Compound	Symmetry	Case	Theory	Remark	Result
S$_{3}$Sc$_{4}$Se	Cmmm, #65	point defect O$_{\mathrm{i}}$	r2SCAN	-	O binding energy (one added atom) 3.29 eV; relaxation volume of one O interstitial 15.0 Å³; O-induced change in net cell magnetic moment (one atom added) 0.00 μB
Hf$_{2}$N$_{3}$Ti	I4/mmm, #139	point defect O$_{\mathrm{i}}$	r2SCAN	with the framework broken	O binding energy (one added atom) 0.86 eV
NO$_{2}$Zr$_{5}$	C2/c, #15	point defect O$_{\mathrm{i}}$	r2SCAN	-	O binding energy (one added atom) 4.84 eV; relaxation volume of one O interstitial 0.7 Å³; O-induced change in net cell magnetic moment (one atom added) 0.00 μB
C$_{7}$Y$_{4}$	P2$_{1}$/c, #14	point defect O$_{\mathrm{i}}$	r2SCAN	-	O binding energy (one added atom) 2.92 eV; relaxation volume of one O interstitial 6.2 Å³; O-induced change in net cell magnetic moment (one atom added) 0.00 μB